Calculated properties

At the GGA-PBEsol level, the (10-10) rhombohedral MgZnO2 surface (R-3m) (film thickness 4.3 Å) shows a surface energy of 1.95 J/m2.

According to r²SCAN, the (11-20) hexagonal molybdenum disilicide surface (film thickness 8.4 Å) has a surface energy of 2.23 J/m2.

At the GGA-PBE level, the (001) B-phase vanadium dioxide surface (film thickness 18.5 Å) shows a surface energy of 0.36 J/m2.

According to GGA-PBEsol, the (010) surface of HfTiGe2 (Amm2) (3.8 Å film) has a surface energy of 1.88 J/m2.

According to GGA-PBEsol, the (110) surface of YSc2N3 (I4/mmm) (4.6 Å film) has a surface energy of 1.12 J/m2.

According to PW91, the (11-20) rhombohedral InGaBi2 surface (R-3m) (film thickness 6.4 Å) (remark: doubtful: it includes the strain energy of another functional's geometry) has a surface energy of 0.33 J/m2.

At the GGA-PBE level, the (100) surface of Ga4AlP5 (Imm2) (7.8 Å film) shows a surface energy of 0.77 J/m2.

At the r²SCAN level, the (11-20) hexagonal HfSe surface (P-6m2) (film thickness 8.7 Å) shows a surface energy of 1.59 J/m2.

According to vdW-DF, the (110) CsCl-type cobalt monosilicide surface (Pm-3m) (film thickness 11.7 Å) (remark: doubtful: it includes the strain energy of another functional's geometry) has a surface energy of 0.53 J/m2.

At the PET-OMAD-S (machine-learned potential) level, the (001) monoclinic HfTiSi4 surface (P2/c) (film thickness 8.4 Å) shows a surface energy of 2.28 J/m2.

At the MACE-MPA-0 (machine-learned potential) level, the (11-20) layered α-lithium aluminate surface (film thickness 4.2 Å) shows a surface energy of 2.08 J/m2.

At the GGA-PBE level, the (10-10) surface of Sc2InN3 (P-3m1) (5.6 Å film) (remark: doubtful: it includes the strain energy of another functional's geometry) shows a surface energy of 2.66 J/m2.

At the GGA-PBEsol level, the (110) face of stishovite (silica) (P4_2/mnm) (film thickness 5.9 Å) shows a surface energy of 1.05 J/m2. Measurements on SiO2 (amorphous) find a mean surface energy of 0.26 J/m² (296 K, total surface energy (enthalpy), heat of solution).

At the GGA-PBEsol level, the (001) monoclinic CaMgO4 surface (P2_1/c) (film thickness 7.7 Å) shows a surface energy of 0.70 J/m2.

At the PBE+D3 level, the (111) surface of Al3Ag (Pm-3m) (4.7 Å film) (remark: doubtful: it includes the strain energy of another functional's geometry) shows a surface energy of 0.98 J/m2.

At the LDA level, the (11-20) rhombohedral Ti2CN surface (R-3m) (film thickness 4.5 Å) shows a surface energy of 3.86 J/m2.

According to GGA-PBE, the (100) tetragonal HfNi2Si2 surface (I4/mmm) (film thickness 5.6 Å) (remark: doubtful: it includes the strain energy of another functional's geometry) has a surface energy of 2.21 J/m2.

At the GGA-PBE level, the (11-20) hexagonal delafossite copper scandium oxide surface (film thickness 6.4 Å) (remark: doubtful: it includes the strain energy of another functional's geometry) shows a surface energy of 0.96 J/m2.

According to PET-OMat-S (machine-learned potential), the (100) tetragonal NiAgCu2 surface (I-4m2) (film thickness 5.5 Å) has a surface energy of 1.46 J/m2.

According to MEAM (force field), the (11-20) surface of CoCu (P-6m2) (6.2 Å film) has a surface energy of 1.70 J/m2.

At the PET-OMAD-S (machine-learned potential) level, the (110) surface of tetragonal LaC2 (I4/mmm) (11.2 Å film) shows a surface energy of 0.34 J/m2.

At the GGA-PBE level, the (11-20) rhombohedral GaAl4P3Sb2 surface (R3m) (film thickness 4.1 Å) (remark: doubtful: it includes the strain energy of another functional's geometry) shows a surface energy of 0.47 J/m2.

According to PET-OMat-S+D3(BJ) (machine-learned potential), the (110) cubic LuNiP surface (F-43m) (film thickness 10.2 Å) has a surface energy of 1.86 J/m2.

According to rigid-ion Morse (force field), the (001) face of tetragonal GeO2 (germanium dioxide) (I4_1/amd) (film thickness 6.8 Å) has a surface energy of 1.63 J/m2.